Ga5AlP6 (P3m1)
functional: PBE0@PBE
calculated maximum bandgap in the neighbourhood of the Fermi energy: 2.798 eV
calculated occupied-unoccupied gap: 2.798 eV